Ba2PtO4 (Cmmm) | DFT-PBEsol (remark: doubtful: the gap is so narrow that the bands may be inverted) | electron band mass: 2.19 m_0